First-principles data

At the ωB97M-V/SMD//B3LYP-D4 with no outer waters level, [Cr(NO3)2(H2O)4]+ in water (octahedral, quartet, ligand bound by 2 O; ligand, in any protonation state: nitrate) shows a Cr partial atomic charge (IAO) of 1.57 e, a ⟨q_IAO(NO3)⟩ per ligand of -0.66 e, an IAO charge per coordinated H2O (avg.) of 0.19 e, a highest IAO charge on any H atom of 0.453 e and a Nα − Nβ on Cr of 2.94.